Simulation summary

Formula & Case & Theory & Remark & Bader atomic charge q(Ru) in the electronic ground state [e] & Bader charge on Ru in the core-hole state, including the charge of the hole [e] \\
\hline
clean Ru(0001) surface & surface Ru atom (bonded to 9 Ru, and to Al of the adsorbate; level with the adsorbate-free surface's top heavy atom) beside intact adsorbed AlCl3, adsorption density 0.99 nm⁻² & r2SCAN on r2SCAN+rVV10 geometries & at best metastable, as a reacted form is lower & -0.60 & -0.82 \\